{"formula": "epsilon-Cu3Sn", "sg": "Pmmn", "case": "(001) surface, film thickness 9.6 Å", "xc": "PET-OMAD-S (machine-learned potential)", "γ_surf [J/m2]": 0.86}
{"formula": "As3 B1 Ga3 N1", "sg": "Cm", "xc": "PET-OMat-S (machine-learned potential)", "ΔH_f [eV/atom]": -0.06}